Computed values

When a Ga atom (bonded to 5 O; 3.35 Å from the defect) at an O vacancy holding one H (charge +1; as H on metal; the missing O was bonded to 1 In, 1 Ga and 1 Zn; nearest metals Zn at 2.0 Å, Ga at 2.0 Å, In at 2.5 Å, Ga at 2.7 Å and Ga at 3.1 Å) in non-crystalline InGaZnO$_4$ is calculated with LAK on r2SCAN geometries (remark: such values missed their lab check; a learned potential made the glass; the sign means little, as η is near 1), the quadrupole interaction constant C_Q of the ⁷¹Ga nucleus is -9.8 MHz.